Calculated properties

Task: estimate the PBEsol+DMFT result for Mn substituting for Ir in cubic La2IrPd [Fm-3m, No. 225] (1/8 substitution).
Answer: maximum dynamically screened moment of a d shell in the paramagnetic state 3.789 μB and largest unscreened (instantaneous) d-shell local moment 3.875 μB

Task: estimate the MACE-MPA-0 (machine-learned potential) result for K substituting for Na in triclinic Na2B2Se7 [P-1, No. 2] (1/8 substitution).
Answer: ΔE_sub -0.57 eV

Q: What does TM give for monoclinic LaYMo2N6 [Pm, No. 6]?
A: The CBM effective mass is 0.98 m_0.

Q: What does r2SCAN+rVV10 give for tetragonal Sc4PS4 [I4/m, No. 87]?
A: The mean density of states in a window of roughly ±0.4 eV centred on E_F is 0.294 states/eV per atom.

Task: estimate the vdW-DF2 result for La4PtCu3 [Pmm2].
Answer: E_f -0.60 eV atom⁻¹

Task: estimate the r2SCAN+rVV10 result for orthorhombic MgZrRh [Pnma, No. 62] (remark: doubtful: it includes the strain energy of another functional's geometry).
Answer: E_f -0.58 eV atom⁻¹

Q: What does rVV10 give for LaHCl2 [Cmcm]?
A: The V/N is 22.7 Å³ per atom.

Q: What does HISS give for tetragonal Co2AgCu [I4/mmm, No. 139] (remark: doubtful: the cells may be in different spin or electronic states, so their differences needn't come from the stated change)?
A: The net spin moment is 1.05 μB/atom.

Task: estimate the PBEsol result for a thin (110)-oriented layer of MgTi2Mo (≈9-Å-thick layer with the outermost Mg substituted by Cd, indices in the ordered crystal's lattice basis).
Answer: mean NN distance 2.640 angstrom, vertical distance between the top and bottom atoms 6.614 angstrom and minimum distance d_min from a substitution site to any atom in the rest of the slab 2.866 angstrom

Q: What does MS-B86bl give for trigonal La6CoTe2 [P31m, No. 157]?
A: The mean density of states in a window of roughly ±0.4 eV centred on E_F is 1.063 states/eV per atom.

Q: What does r2SCAN+rVV10 give for Ba2MnAs2O8 [P-1] (remark: doubtful: it relaxed to a cell whose proportions differ from the given one's by over 8%)?
A: The maximum local spin moment is 4.286 μB.

Q: What does PET-OMAD-S (machine-learned potential) give for tetragonal RuPt8 [I4/mmm, No. 139]?
A: The single-crystal elastic constant C44 is 99.43 GPa, the polycrystalline Poisson's ratio ν (Hill average) is 0.370, the longitudinal sound velocity v_l (polycrystalline) is 4.291 km/s, the polycrystalline shear wave velocity is 1.948 km/s and the Debye temperature from elastic wave velocities is 266.3 K.